Cl4K2O2Os in I4/mmm, bromine at the chlorine position, substituted fraction x = 1/16; PET-OMat-S (machine-learned potential); substitution energy 0.46 eV
SnSb4Se7 in P21/m, Al substituting for Sn, 1 in 4; BEEF-vdW (remark: doubtful: it includes the strain energy of another functional's geometry); substitution energy 0.13 eV